Compound	System	Theory	Remark	Result
free-standing monolayer 1H-MoS2 with three empty S columns encircling one ring and one adsorbed Hf atom	-	r2SCAN+rVV10	not checked against measurements; assumes that the spin changes freely; leaving the opening costs more	energy barrier for passing through the monolayer from the landing site 2.62 eV
splitting of the silicon–nitrogen bond of Si(NH2)2-NH in the Si(NH2)2NH(SiH2NH)3 ring, a molecular model of silicon nitride, on reaction with HF in water	3 further explicit waters, etchant at 1 mol/L, an alternative to the lowest path found, associative path	PBE0-D3(BJ)/SMD//B3LYP-D4	this method missed its lab check; ωB97M-V's Si-N barriers are far below those from measured etch rates	maximum Gibbs energy rise from the reactants or any minimum to a later transition state at 25 °C 61.8 kJ mol⁻¹
the gas-phase ligand exchange Pt(CH2CHCH2)2 + SiH2Cl2 → Pt(CH2CHCH2)Cl + SiH2ClCH2CHCH2	-	transition-state theory with Eckart tunneling on PBE0-D3(BJ)//ωB97X-D3(BJ)	not checked against measurements	common logarithm of the high-pressure limiting rate coefficient in cm³ molecule⁻¹ s⁻¹ at 100 °C -25.9; common logarithm of the high-pressure limiting rate coefficient in cm³ molecule⁻¹ s⁻¹ at 200 °C -23.7; common logarithm of the high-pressure limiting rate coefficient in cm³ molecule⁻¹ s⁻¹ at 300 °C -22.2; common logarithm of the high-pressure limiting rate coefficient in cm³ molecule⁻¹ s⁻¹ at 400 °C -21.1
In-Zn-O in the amorphous phase (In:Zn at. ratio 1:3)	Zn atom (neighbours O at 1.88, 1.99, 2.03 and 2.08 Å; nearest metal Zn at 2.94 Å; 3.68 Å from the defect) at an O vacancy (charge +2; the missing O was bonded to 4 In; nearest metals In at 2.2 Å, In at 2.5 Å, In at 2.6 Å, In at 2.6 Å and Zn at 2.9 Å)	HSE06 ΔSCF on r2SCAN geometries	not checked against measurements; a learned potential made the glass; without the cell's charged background, about 0.2 eV higher per unit of positive charge	Zn 2p core-level shift (CLS) from the mean Zn binding energy in the pristine film 0.10 eV
Mo(110) (clean surface)	reaction [C5H7O2]* + MoO2Br2 → Br* + [C5H7O2]MoO2Br* at a full inhibitor layer of acetylacetone (enol) (bound by Hacac → C5H7O2* + ½ H2; 3.3 per nm²), 1.54 nm² cell	rev-vdW-DF2//r2SCAN+rVV10	not checked against measurements; from a constrained structure, not a true saddle; the true top may be higher	ΔETS (vs. separated reactants) 0.62 eV
the product complex of the gas-phase silylation Cu(Me-amd) + Si2H6 → Cu(SiH3) + SiH3N(C(CH3)(NCH3))(CH3)	singlet; Me-amd: N,N'-dimethylacetamidinate	PBE0-D3(BJ)//ωB97X-D3(BJ)	not checked against measurements	298 K enthalpy referenced to the isolated reactants -184.1 kJ mol⁻¹
the reaction Mo(HF)(NH)* → Mo(NH)* + HF* on Mo/N-terminated β-Mo2N(001)	-	rev-vdW-DF2	this method puts whole depositions too far uphill; the program warned about an electronic state	surface reaction energy ΔE, each adsorbate in its own cell 0.22 eV
Hf(NEtMe)4 adsorbed on α-quartz SiO2(0001) with 9.7 geminal silanols per nm²	coverage 0.70 per nm², reacted: HfC12H33N4 (with H from the surface, on O), 1 C-H bond opened and 1 N-H bond formed	r2SCAN+rVV10	this method missed its lab check; other products may be lower	reactive adsorption energy from the gas (negative if exothermic) -2.04 eV